Calculated properties

PdNiAg3NaO6 (space group R3c); r²SCAN; magnetic moment per atom 0.00 μB per atom
Ir2Sb3 (space group P63/mmc), (21-30) face; PBEsol; γ_surf 0.81 J m-2
LiVO3 (space group C2/c); DD-RSH-CAM; offset of the lowest direct gap above the band gap calculated with DD-RSH-CAM 0.05 eV
Ti2YLaO5S2 (space group I4mm); r²SCAN, of the electrons alone, at long wavelengths; double refraction 0.003; n 2.490
GaAuSe2 (space group Ibam); r²SCAN+rVV10; ΔHf -0.46 eV per atom
NbCaN2 (space group R-3m); r²SCAN, from the optical spectrum; free-carrier plasma energy 4.93 eV
SrHg4Cd (space group P-6); r²SCAN; shear modulus G 7 GPa; E-modulus 20 GPa
Cs2NpO4 (cesium neptunate) (space group I4/mmm), temperature: 300; Boltzmann equation in r²SCAN+U; r2SCAN+U average phonon linewidth-to-frequency ratio at 300 K 2.5 %; off-diagonal share of the phonon thermal conductivity at 300 K in an r2SCAN+U BTE calculation 4.00 %
Tb5PbTe5 (space group C2/m); anisotropic Eliashberg theory in r²SCAN; r2SCAN superconducting critical temperature from the anisotropic Eliashberg equations 0.0 K
In4TlS5Br (space group Pmn21); r²SCAN+rVV10; bulk modulus 45 GPa
Be3Co3SiB2 (space group P-62m), (10-11) face, no spin; PBEsol; γ_surf 1.89 J m-2
CuTe2 (copper ditelluride) (space group P-3m1), (10-10) face; r²SCAN+rVV10; γ_surf 0.37 J m-2
Si7Se12S2 (space group I-4); r²SCAN; shear modulus G 3 GPa; E-modulus 7 GPa
SnNiTc6 (space group P-6m2); PBEsol; magnetic moment per atom 0.00 μB per atom
Te2Se (space group C2), (100) surface; r²SCAN; E_vac − E_VBM 4.97 eV
TeO2 (space group Ima2); HSE06; magnetic moment per atom 0.00 μB per atom
BeZr3B3N (space group R3m); r²SCAN; shear modulus G 192 GPa; E-modulus 447 GPa
TaCuAg2Se4 (space group P-42m); r²SCAN+rVV10; atomic volume 26.5 Å3/atom
Ta3ScO6 (space group P63/mcm); r²SCAN; atomic volume 11.8 Å3/atom
Nb3ScN4 (space group Pm-3m); r²SCAN; bulk modulus 300 GPa
chalcopyrite NaPN2 (space group I-42d); r²SCAN; ρ 3.17 g/cm³; energy above the convex hull of competing phases -210 meV per atom; cohesive energy of the solid 4.31 eV per atom
Bi4As3Te (space group Pm), (001) surface; r²SCAN+rVV10; γ_surf 0.36 J m-2
Hf2TeO6 (space group P-31m), (0001) face; r²SCAN+rVV10; γ_surf 0.63 J m-2
GaMnY (space group Pnma); r²SCAN; atomic volume 20.5 Å3/atom
Al2Pd2O7 (space group C2/m); r²SCAN; ΔHf -1.72 eV per atom
ZnMg2O3 (space group Immm), temperature: 300; Boltzmann equation in PET-MAD, on a structure that the potential relaxed and DFT didn't; mean lattice thermal conductivity κL at 300 K (BTE, machine learning potential) 14.79 W/(m K); lattice contribution to the thermal conductivity at 300 K, maximum over all directions (Boltzmann transport, machine-learnt potential) 16.29 W/(m K); lattice thermal conductivity along the least conductive direction at 300 K (BTE, machine-learned potential) 13.83 W/(m K); ratio of maximum to minimum directional lattice thermal conductivity at 300 K from the Boltzmann transport equation with a machine learning interatomic potential 1.18; direction-averaged LTC in the isotopically pure limit at 300 K (MLP-based phonon BTE) 15.15 W/(m K); phonon ⟨Γ/ω⟩ at 300 K (MLIP, BTE) 2.10 %
In6Cd4Sb12Te (space group I-43m), temperature: 300; r²SCAN; κL along c at 300 K (r2SCAN-BTE) 2.83 W/(m K)
CoMnSi3 (space group Pbcn), (021) face, no spin; r²SCAN; γ_surf 2.04 J m-2
AlVO4 (aluminum vanadate) (space group Cmcm); G₀W₀@r²SCAN; theoretical smallest vertical QP gap minus fundamental QP gap (G₀W₀ without e–h interaction) 0.00 eV
Li2IrAs (space group F-43m); r²SCAN; ρ 9.00 g/cm³; energy above the convex hull of competing phases 175 meV per atom; cohesive energy of the solid 3.74 eV per atom; DOS at the Fermi level 0.49 per eV per atom
W4Ta3GeSi13 (space group I4mm); r²SCAN+rVV10; shear modulus G 186 GPa; E-modulus 433 GPa
orthorhombic cadmium titanate (space group Pnma); r²SCAN with the gap of HSE06, with independent particles; n_max at 633 nm 2.46